Q: What does strained cells' levels (r2SCAN, without spin-orbit coupling) give for Zr$_{3}$Y$_{4}$O$_{12}$ (P-1)?
A: The conduction-band deformation potential is 0.8 eV.

Q: What does strained cells' levels (r2SCAN, without spin-orbit coupling) give for SnBeK$_{2}$Te$_{4}$ (I-42m)?
A: The conduction-band deformation potential is 1.1 eV.

Q: What does strained cells' levels (r2SCAN, without spin-orbit coupling) give for tellurium pentoxide (P2$_{1}$)?
A: The conduction-band deformation potential is 5.1 eV.

Q: What does strained cells' levels (r2SCAN, without spin-orbit coupling) give for ordered CdSe$_{0.5}$S$_{0.5}$ (P3m1)?
A: The conduction-band deformation potential is 4.0 eV.

Q: What does strained cells' levels (r2SCAN, without spin-orbit coupling) give for lead selenohypodiphosphate (P2$_{1}$/c) (temperature: 900, bands: hse06, carriers: electrons, doping: 19)?
A: The conduction-band deformation potential is 0.5 eV.

Task: estimate the strained cells' levels (r2SCAN, without spin-orbit coupling) result for Zn$_{3}$Se$_{2}$S (Cc).
Answer: conduction-band deformation potential 6.5 eV

Task: estimate the strained cells' levels (r2SCAN, without spin-orbit coupling) result for kesterite ZnCu$_{2}$SiTe$_{4}$.
Answer: conduction-band deformation potential 4.1 eV

Q: What does strained cells' levels (r2SCAN, without spin-orbit coupling) give for InGeTe$_{3}$ (R-3) (temperature: 900, bands: hse06, carriers: electrons, doping: 19)?
A: The conduction-band deformation potential is 4.1 eV.

Task: estimate the strained cells' levels (r2SCAN, without spin-orbit coupling) result for Zn2PN3 (Cmc21).
Answer: conduction-band deformation potential 7.7 eV

Q: What does strained cells' levels (r2SCAN, without spin-orbit coupling) give for ordered Mg$_{0.5}$Cd$_{0.5}$Se (P-4m2)?
A: The conduction-band deformation potential is 3.3 eV.

Task: estimate the strained cells' levels (r2SCAN, without spin-orbit coupling) result for Al$_{2}$GeS (I-42d).
Answer: conduction-band deformation potential 2.1 eV

Task: estimate the strained cells' levels (r2SCAN, without spin-orbit coupling) result for LaHBr2 (P63/mmc).
Answer: conduction-band deformation potential 1.2 eV